Computed values

The etch step (*O)3Si(OH) + HF(g) + H2O(g) → (*O)2SiF(OH) + *OH + H2O(g) (HF breaking the Si-O back bond, with H2O as the proton's relay) on amorphous SiO2 surface with 1.4 free OH/nm² (at the silicon atom originally bound to oxygen at 1.62, 1.63, 1.65 and 1.66 Å, with the 1.66 Å bond being cleaved, 1.45 nm² slab model) was studied in r2SCAN+rVV10 (remark: one patch of a glass that a learned potential made; one site of one small amorphous model; the surface is metastable, as it has a lower form; so low a frequency is only rough), where its lower bound on the transition state's imaginary frequency equals 132 cm-1.